Computed values

bond scission of adsorbed CH3C(CH2)CH3 that gives CH3C(CH)CH3* and H* on molybdenum (110) / harmonic transition-state theory on optB88-vdW//rev-vdW-DF2 (remark: the same calculation in rev-vdW-DF2 missed its lab check on barriers) / log10 of the forward rate coefficient in s⁻¹ at 200 °C 8.7 / log10 of the forward rate coefficient in s⁻¹ at 300 °C 9.5 / log10 of the forward rate coefficient in s⁻¹ at 400 °C 10.1 / log10 of the backward rate constant in site⁻¹ s⁻¹ at 300 °C and unit coverages 5.3 / log10 of the reactive sticking coefficient at 300 °C 0.0
SiCH3* + H* → CH4* + Si* on Ru(0001) / harmonic transition-state theory on rev-vdW-DF2 (remark: this method missed its lab check on barriers; only an estimate, as no saddle converged) / log10 of the forward reaction rate per site in s⁻¹ at unit coverages and 200 °C -10.0 / log10 of the forward reaction rate per site in s⁻¹ at unit coverages and 300 °C -5.9 / log10 of the forward reaction rate per site in s⁻¹ at unit coverages and 400 °C -3.0 / log10 of the backward rate constant in site⁻¹ s⁻¹ at 300 °C and unit coverages -0.3